First-principles data

Co3Ni (Cmmm); r²SCAN; average Bader charge of Co: 0.06 e; average Bader charge of Ni: -0.18 e
SrScPt₂Zn₂ (P3̄m1); r²SCAN; average Bader charge of Sr: 1.42 e; average Bader charge of Sc: 1.64 e; average Bader charge of Pt: -1.58 e; average Bader charge of Zn: 0.05 e
Tl₂Ta₂O₇ (Fd3̄m); r²SCAN; average Bader charge of Tl: 1.21 e; average Bader charge of Ta: 3.05 e; average Bader charge of O: -1.22 e
Hg₄TeSe₃ (Pmn2₁); r²SCAN+rVV10; average Bader charge of Hg: 0.37 e; average Bader charge of Te: -0.16 e; average Bader charge of Se: -0.44 e